Computed values

Cl on Se's site beside a vacancy of Se in the same plane in free-standing monolayer 2H-MoSe2 was studied in rev-vdW-DF2 (remark: not checked against measurements), where its association energy for neutral pair from neutral constituents (positive = bound) equals 0.50 eV.
The recoil ejection of GeH2 from the surface of Si0.5Ge0.5(100)-(2×1), with one H on each dimer atom, then modified (added HCl: 2.4 per nm²) (kick along the outward normal to the group GeH2 as a whole, which has 2 Ge-Si bonds to the surface and whose Ge lies 3.18 Å below the highest atom, 1.22 nm² cell at 0 K, one trajectory after a recoil of 6.415 eV) was studied in r²SCAN molecular dynamics, where its maximum atomic displacement in the slab as the GeH2 clears the surface equals 0.43 Å.
bare m-WO3(001) with adsorbed HBr (undissociated, 0.92 molecules/nm²) was studied in r²SCAN+rVV10 (remark: at best metastable, as a reacted form is lower in r2SCAN+rVV10), where its deformation energy of the substrate equals 0.17 eV, its adsorbate contribution to the deformation energy equals 0.05 eV, its E_int between the deformed adsorbate and surface equals -0.85 eV, its dispersion component of the adsorption energy from the nonlocal correlation functional equals -0.22 eV, its change in zero-point vibrational energy on adsorption equals 0.04 eV and its top harmonic vibrational wavenumber of the adsorbate equals 1837 cm^-1.
Within r²SCAN+rVV10//rev-vdW-DF2, N(CH3)2 ligand loss, Al(N(CH3)2)2(C5H4Et)(ads) → Al(N(CH3)2)(C5H4Et)(ads) + N(CH3)2(ads), on the Al-terminated NiAl(100) surface (remark: the same calculation in rev-vdW-DF2 missed its lab check) is found to have a saddle-point energy with respect to the gaseous reactant of -3.61 eV.